Calculated properties

KPrSiS4 (P21)
functional: r²SCAN+rVV10
nearest neighbours (Si–S): 2.09 Å
nearest neighbours (Pr–S): 2.87 Å
nearest neighbours (K–S): 3.22 Å

ScZr3N4 (Pm-3m, No. 221)
functional: r2SCAN meta-GGA
nearest neighbours (Sc–N): 2.28 Å
nearest neighbours (Zr–N): 2.28 Å